Computed values

sapphire (aluminum oxide), palladium incorporated on the aluminum sublattice, charge -1, spin 1, about C3 symmetry, nucleus: Al with 6 O at 1.81 to 1.99 Å, 3.56 Å from the atom with the most spin, mean of 3 alike by DD-PBE0 on HSE06 geometries (remark: the isotropic part lacks core polarization) -> a_iso(²⁷Al) 0.94 MHz, ²⁷Al anisotropic hyperfine constant b (A∥ = a + 2b) 0.48 MHz
2H-aluminum nitride, complex formed by zirconium incorporated on the aluminum sublattice and a nitrogen self-interstitial, charge -1, spin 1/2, about C1 symmetry, nucleus: Al with 5 N at 1.89 to 1.97 Å, 1.89 Å from the atom with the most spin by DD-PBE0 on HSE06 geometries (remark: this charge is never the stable one; the isotropic part lacks core polarization) -> a_iso(²⁷Al) -30.5 MHz, ²⁷Al anisotropic hyperfine constant b (A∥ = a + 2b) 2.26 MHz